* NbPt2 intermetallic (Fd-3m): SG4 (remark: without LO-TO splitting) highest zone-center phonon frequency 310 cm⁻¹
* ZnLa2 intermetallic (Cmcm): GGA-PBEsol (remark: without LO-TO splitting) highest zone-center phonon frequency 132 cm⁻¹